DFT results

[rev-vdW-DF2] GeSb2Se4 (R3m, rhombohedral), neutral antisite Sb on the Ge sublattice (Sb_{Ge}), 28-atom simulation cell: average displacement of first-nearest-neighbor atoms away from the defect site = 0.065 Å, maximum host-atom displacement = 0.073 Å
[DFT (PBE)] (010)-oriented SnGe2Te3 surface (Cm, monoclinic), film 6.4 angstroms in thickness: IP = 4.57 eV